{"compound": "Si5C3", "space_group": "Cm, No. 8", "system": "+0.75% shear strain between [001] and [010]", "method": "r2SCAN", "calculated VBM–CBM gap [eV]": 0.00}
{"compound": "InS (indium(II) sulfide)", "space_group": "R3m, No. 160", "system": "on the lattice of InSe", "method": "HSE06@PBE", "calculated VBM–CBM gap [eV]": 1.15, "experiment": "unstrained InS (orthorhombic, Pnnm): band gap 2.07 eV (4.2 K)"}
{"compound": "SnO2 (tin(IV) oxide)", "space_group": "I4/m, No. 87", "method": "HSE06@PBE", "calculated VBM–CBM gap [eV]": 3.24, "experiment": "SnO2 (tetragonal, P42/mnm): band gap 3.6 eV"}
{"compound": "MgCd2HgSe4", "space_group": "Pmm2, No. 25", "system": "-3% uniaxial strain along [010]", "method": "HSE06@PBE", "calculated VBM–CBM gap [eV]": 1.21}